{"compound": "WO₂(C₂H₄)Cl* dissociation into WO₂Cl* and C₂H₄* on W(110)", "method": "harmonic transition-state theory on r2SCAN+rVV10//rev-vdW-DF2", "remark": "the same calculation in rev-vdW-DF2 missed its lab check on barriers", "log10(k1/s⁻¹), forward step, T = 200 °C": 3.4, "log10(k1/s⁻¹), forward step, T = 300 °C": 5.1, "log10(k1/s⁻¹), forward step, T = 400 °C": 6.3, "log₁₀(k_−1/s⁻¹), reverse step, per site with θ = 1 for each reacting adsorbate, T = 300 °C": 1.6}
{"compound": "an isolated pair of neutral O and Se atoms", "system": "lowest electronic state found, relative to the separate atoms", "method": "scalar-relativistic LDA", "remark": "not checked against measurements", "interaction energy ΔE_int at 0.45 Å [eV]": 758.3, "interaction energy ΔE_int at 0.5 Å [eV]": 555.6, "interaction energy ΔE_int at 0.6 Å [eV]": 317.2, "interaction energy ΔE_int at 0.7 Å [eV]": 190.1, "interaction energy ΔE_int at 0.8 Å [eV]": 111.2, "interaction energy ΔE_int at 0.9 Å [eV]": 61.90}
{"compound": "elementary step HCOOH* + Br* ⟶ HCOO* + HBr* on Br-precovered Mo(110) at 5.3 Br per nm²", "system": "1.12 nm² cell", "method": "harmonic transition-state theory on RPBE//rev-vdW-DF2", "remark": "the layer rearranges into a higher form than its reference, and a lower one may exist", "log10 of the forward rate coefficient in s⁻¹ per surface site at 200 °C, for unit coverages of the reactants": 1.9, "log10 of the forward rate coefficient in s⁻¹ per surface site at 300 °C, for unit coverages of the reactants": 3.9, "log10 of the forward rate coefficient in s⁻¹ per surface site at 400 °C, for unit coverages of the reactants": 5.3, "log₁₀(k_−1/s⁻¹), reverse step, per site with θ = 1 for each reacting adsorbate, T = 300 °C": 7.8}
{"compound": "a 5-layer stack of MoS2 in AbA BcB CaC BcB AbA stacking", "system": "sites lettered from the bottom, anions in capitals", "method": "DFT (LDA)", "remark": "not checked against measurements", "cell parameter a (kept at the isolated-layer value) [angstrom]": 3.120, "electrostatic potential offset between vacuum plateaus (top minus bottom) [mV]": 0.0, "2D sheet polarization normal to the plane (positive toward the top) [pC/m]": 0.000}
{"compound": "gaseous Ir(PF3)2⁻", "system": "singlet, anion of: bis(trifluorophosphine)iridium", "method": "ωB97X-D3(BJ)", "energy of zero-point vibrations [eV]": 0.547}
{"compound": "hydroxyl-terminated bixbyite Y₂O₃(111) (3.1 bridging OH nm⁻²) with an additional 3.1 HF nm⁻² adsorbed", "system": "reaction HF(g) → HF(surface, split or whole), 1.94 nm² cell", "method": "HSE06//r2SCAN+rVV10", "remark": "not checked against measurements; a rebuilt layer, which a real surface needn't reach", "mean energy of reaction for building up this coverage from zero [eV]": -2.06, "mean energy change of the reaction on going from 2.1 nm⁻² to this coverage [eV]": -1.96}
{"compound": "SrHfO₃ (perovskite)", "system": "(111) film at -2% biaxial strain, space group P21/c, pseudocubic axes a ≤ b ≤ c", "method": "DFT (LDA)", "remark": "the same calculation in r2SCAN+rVV10 missed its lab check; r2SCAN+rVV10 missed a lab check of how strain shifts anatase's soft mode", "a-axis soft-mode frequency [cm-1]": 135, "soft-mode frequency ωs in the b direction [cm-1]": 195, "polar soft-mode frequency ωSM along c [cm-1]": 195, "soft-mode share of the a-axis lattice permittivity": 0.14, "soft-mode fraction of the ionic dielectric constant along b": 0.23, "Δε_soft/ε_ion along c": 0.23}
{"compound": "clean Si(001) 2×1", "system": "reaction AsH3(g) → AsH2* + H* (dissociative adsorption) at neighbouring atoms of two dimers in one row (bare Ge and bare Ge), 2.36 nm² cell", "method": "r2SCAN+rVV10", "ΔZPE‡ (transition state minus adsorbed state) [eV]": -0.10, "zero-point energy correction to the transition-state energy relative to the separated reactants [eV]": -0.03, "ZPE(adsorbed state before reaction) − ZPE(separated reactants) [eV]": 0.07}
{"compound": "wurtzite GaN co-doped with Li (2.08% of cation sites) and Zr (4.17% of cation sites)", "system": "stress-free, one quasi-random Ga45Zr2LiN48 cell, single domain", "method": "DFT-HSE06", "remark": "the same calculation in r2SCAN+rVV10 missed its lab check", "d33 [pm/V]": 3.5, "d31 [pm/V]": -1.7, "d15 [pm/V]": -3.1, "thin-film piezoelectric coefficient d33,f along c, substrate-clamped [pm/V]": 2.60}
{"compound": "O in place of one Ru atom in the top plane of the stepped Ru(10-15) surface", "system": "O relaxes off the site", "method": "r2SCAN+rVV10 on rescaled rev-vdW-DF2 geometries", "remark": "the same calculation in rev-vdW-DF2 missed its lab check on pure metals", "E_sub (O from H₂O(g) − H₂(g), Ru to Ru(s)) [eV]": 0.19, "ΔE_seg (this site minus the equivalent site at 3.9 Å depth) [eV]": -3.51}
{"compound": "InGaZnO₄ in a low-density amorphous state at 5.53 g/cm³", "system": "Ga atom (bonded to 4 O; to 5 O without the defect; 3.02 Å from the defect) at interstitial H (charge -1; as a hydroxyl; nearest metals In at 2.5 Å, In at 2.7 Å, Ga at 2.9 Å, In at 3.0 Å and Ga at 3.0 Å)", "method": "LAK on r2SCAN geometries", "remark": "such values missed their lab check; a learned potential made the glass; it may ionize in a larger cell; metals trap two of the electrons, and in HSE06 such forms are almost never as stable as charge +1", "⁷¹Ga quadrupole coupling constant (C_Q) [MHz]": 17.0}
{"compound": "monoclinic (P21/c) Hf0.5Zr0.5O2 with Ba on 6.25% of the cation sites and compensating vacancies on 3.12% of the O sites", "system": "clamped to the polar phase's (001) plane at +2% biaxial strain, in its own lowest orientation, one quasi-random Hf15Zr15Ba2O62 cell", "method": "DFT-PBEsol", "remark": "not checked against measurements", "orientationally averaged static dielectric constant, clamped cell": 19.7, "static relative permittivity perpendicular to the film, strain fixed, long and twofold axes in-plane": 21.8, "orientationally averaged ε∞": 5.06, "smallest principal component of the clamped static dielectric tensor": 16.9, "middle principal static relative permittivity at fixed strain": 20.3, "maximum principal value of the clamped static dielectric tensor (constant strain)": 21.9}
{"compound": "Be in place of Al at the 180° domain wall on (11-20) in wurtzite AlN", "system": "the armchair inversion boundary, charge -1, one defect per 107 Å² of wall", "method": "LDA on r2SCAN+rVV10 geometries", "remark": "not checked against measurements; uncorrected for its images' field, which can attract the wall", "defect–wall interaction energy, with attraction counted as positive [eV]": 0.120, "defect energy offset between the two domains, magnitude [eV]": 0.000}
{"compound": "RuCp2 adsorbed on bare Si(100), with buckled dimers (p(2×2))", "system": "coverage 0.85 per nm², intact", "method": "RPA+rSE@PBEsol//r2SCAN+rVV10", "remark": "not checked against measurements; partly dissociated, with a bond stretched by over 18%", "E_slab+ads − E_slab − E_ads,free [eV]": -2.09}
{"compound": "solid-phase Ru₃(CO)₁₂", "system": "molecular crystal, space group P21/c, 4 formula units per primitive cell", "method": "rev-vdW-DF2", "remark": "this method missed its lab check on differences between like compounds; melting and decomposition are ignored; this method overstates metal-organics' vapor pressures, on average over tenfold; this functional's sublimation energies depend on the pseudopotentials", "log10 vapour pressure (Pa) at 0 °C": -0.9, "log10 vapour pressure (Pa) at 25 °C": 0.8, "log10 vapour pressure (Pa) at 50 °C": 2.2, "log10 vapour pressure (Pa) at 100 °C": 4.5, "sublimation point at 1 Torr [K]": 321}
{"compound": "gaseous FeCp(OH)⁺", "system": "quartet, cation of: (cyclopentadienyl)(hydroxo)iron", "method": "ωB97X-D3(BJ)", "remark": "a ground state's spin is unsure", "shortest center-to-ligand Fe-C distance [angstrom]": 2.177, "center-to-ligand d_max(Fe–C) [angstrom]": 2.291, "Fe–O separation [angstrom]": 1.715, "θ(Cp-Fe-O) [degrees]": 169}
{"compound": "D022 TaGa₃", "system": "r2SCAN structure", "method": "r2SCAN+SOC", "Fermi velocity averaged over the Fermi surface [×10⁵ m/s]": 4.79}
{"compound": "a free-standing (100) film of 6 cation layers cut from non-polar orthorhombic (Pbcn) HfO2", "system": "indexed on a 4.9 × 5.7 × 5.2 Å cell, with 1 H2O taken up on each face per 30 Å² cell", "method": "PBEsol on r2SCAN+rVV10 geometries", "remark": "the same calculation in r2SCAN+rVV10 missed its lab check", "surface energy per unit area (mean of both faces, relative to the crystal and free H2O at 0 K) [J m-2]": 0.85, "E_ads per H₂O on the clean slab (negative if exothermic) [eV]": -1.996}
{"compound": "N1 Ti2", "space_group": "#136", "system": "diffusion of interstitial F, in the fastest direction, along [001], under 1 bar each of HF and H2, as if the solution stayed dilute and no compound formed", "method": "RPBE + harmonic transition-state theory on rescaled r2SCAN geometries and vibrations", "remark": "not checked against measurements", "log10 permeability in atoms/(m·s) at 100 °C": 7.6, "log10 permeability in atoms/(m·s) at 400 °C": 11.9, "log10 permeability in atoms/(m·s) at 800 °C": 14.0}
{"compound": "ordered Hf₀.₅Zr₀.₅O₂", "space_group": "#7", "system": "Pt_Hf, net spin 1 μB at charge -5 and 0 μB at charge -6", "method": "HISS", "remark": "it has rearranged away from the named sites; one charge is never the lowest (negative U); an unsure charge correction; the host also self-traps holes; such values missed their lab check", "vertical emission energy for radiative capture of a hole by the defect in charge state -6 [eV]": 3.88, "vertical photoionisation energy for hole release from charge state -5 [eV]": 6.11}
{"compound": "abstraction MoF₆(g) + SiCl₃(g) → MoF₅(g) + SiCl₃F(g)", "method": "ωB97X-D3(BJ)", "ΔSr(T = 298 K, P = 1 bar) [J/(mol K)]": 25.1, "ZPE contribution to the enthalpy of reaction [kJ/mol]": 0.2}
{"compound": "wurtzite Al₀.₆₇Sc₀.₃₃N co-doped with Zn (2.08% of cation sites) and Hf (2.08% of cation sites)", "system": "stress-free, one quasi-random Al30Sc16HfZnN48 cell, single domain", "method": "DFT-r2SCAN", "remark": "not checked against measurements", "e33 [C/m²]": 2.51, "e31 [C/m²]": -0.70, "e15 [C/m²]": -0.23, "e31,f [C/m²]": -2.30}
{"compound": "amorphous In-Ga-Zn-O (In:Ga:Zn = 3:1:2)", "system": "Zn atom (bonded to 4 O; 3.00 Å from the defect) at an O vacancy holding one H (charge -1; as H on metal; the missing O was bonded to 2 In and 2 Zn; nearest metals In at 1.3 Å, In at 1.7 Å, In at 2.8 Å, Zn at 3.8 Å and Ga at 3.8 Å)", "method": "LAK on r2SCAN geometries", "remark": "such values missed their lab check; a learned potential made the glass; metals trap two of the electrons, and in HSE06 such forms are almost never as stable as charge +1", "C_Q(⁶⁷Zn) [MHz]": -10.5}
{"compound": "an isolated pair of neutral Tc and I atoms", "system": "lowest electronic state found, positive if the I end is positive", "method": "scalar-relativistic r2SCAN", "permanent dipole moment (PDM) at R = 0.35 Å [D]": -3.94, "permanent dipole moment (PDM) at R = 0.4 Å [D]": -3.32, "permanent dipole moment (PDM) at R = 0.45 Å [D]": -3.73, "permanent dipole moment (PDM) at R = 0.5 Å [D]": -4.06, "permanent dipole moment (PDM) at R = 0.6 Å [D]": 0.45, "permanent dipole moment (PDM) at R = 0.7 Å [D]": 0.09}
{"compound": "amorphous Ni₆₀Nb₄₀ with one Nb atom replaced by Al", "system": "mean over sites", "method": "PBEsol on r2SCAN geometries", "remark": "not checked against measurements; a learned potential made the glass; only 2 sites gave a value", "formation energy of the substitutional atom, bulk Al and Nb references [eV]": -0.52}
{"compound": "α-Al₂O₃", "system": "Cuᵢ, charge +2, spin 1/2, about Ci symmetry, nucleus: Cu with 6 O at 1.93 to 2.06 Å and 2 Al at 2.25 Å, part of the defect and with the most spin", "method": "DD-PBE0 on HSE06 geometries", "remark": "transition-metal guests' couplings missed their lab check; much of the isotropic part may be the PAW potential's error; the orbital term is left out, and may be large", "⁶³Cu isotropic hyperfine constant [MHz]": -298}
{"compound": "(10-13) twin boundary of WC (WC structure)", "method": "DFT-PBEsol", "remark": "not checked against measurements", "W_sep [J m-2]": 7.18}
{"compound": "gaseous BFCl", "system": "name: chlorofluoroboron", "method": "ωB97M-V without VV10//ωB97X-D3(BJ)", "remark": "not checked against measurements", "α_iso (static, electronic) [Å³]": 4.78}
{"compound": "h-BN-like AlN with 12.5% Si and 4.17% compensating vacancies on the cation sublattice, constrained to be planar", "system": "stress-free, one quasi-random Al40Si6N48 cell", "method": "DFT (LDA)", "remark": "not checked against measurements", "E − Ewz [meV per formula unit]": 180.6}
{"compound": "Ge-Si bond oxidation in SiGe (modeled as a GeF₃-SiH₃ cluster) by peracetic acid (PAA) in aqueous solution", "system": "3 further explicit waters, etchant at 1 mol/L, multistep oxidation", "method": "r2SCAN-D4/SMD//B3LYP-D4", "remark": "this method missed its lab check", "Gibbs free energy of the reactant complex relative to the separated reactants at 25 °C [kJ/mol]": 16.4, "Gibbs energy of the first transition state relative to the separated reactants (Si-O forms, Ge-Si breaks and H transfer, 25 °C) [kJ/mol]": 30.2, "Gibbs free energy of the intermediate (bond cleaved, nothing in its place) relative to the separated reactants at 25 °C [kJ/mol]": -49.5, "Gibbs energy of the second transition state relative to the separated reactants (2 Ge-O bonds form, O-O breaks and 2 H transfers, 25 °C) [kJ/mol]": -26.1, "relative free energy of the product complex (PC) at 25 °C, with the sum of the isolated reactants set to zero [kJ/mol]": -457.0}
{"compound": "Bi5 K6 Zn1", "space_group": "#59", "system": "r2SCAN structure, axes a < c < b", "method": "r2SCAN + Boltzmann transport with a constant relaxation time", "remark": "this method missed its lab check on Hall coefficients for a constant mean free path; without dispersion, so weakly bound layers or chains may lie too far apart; its Fermi surface is small, so slight doping could change this greatly; the mean Hall coefficient's sign depends on the scattering that is assumed; so anisotropic that a polycrystal's value can lie far from the mean; numerically unsure, as it hardly conducts in one direction", "ordinary RH (B ∥ a, B → 0, 295 K) [×10⁻¹⁰ m³/C]": -477, "ordinary Hall effect (OHE) coefficient in a weak b-axis magnetic field at 295 K (negative for electrons) [×10⁻¹⁰ m³/C]": -39.0, "low-field ordinary Hall coefficient RH at 295 K for B ∥ c [×10⁻¹⁰ m³/C]": -9.27, "ordinary Hall coefficient R0 in the weak-field limit at 295 K, averaged over directions (negative for electron-like carriers) [×10⁻¹⁰ m³/C]": -175}
{"compound": "amorphous SiO₂ surface with an OH density of 4.1 nm⁻²", "system": "reaction O-H* + HfCp(NMe2)3 → O-Hf(NMe2)3* + CpH (HfCp(NMe2)3 = (cyclopentadienyl)tris(dimethylamido)hafnium), 1.45 nm² cell", "method": "ωB97M-V//r2SCAN+rVV10", "remark": "r2SCAN+rVV10 missed its lab check on barriers; a lower path may exist; one patch of a glass that a learned potential made; the slab has a lower form", "activation barrier from the adsorbed state [eV]": 1.30, "transition-state energy relative to the separated reactants [eV]": -0.02}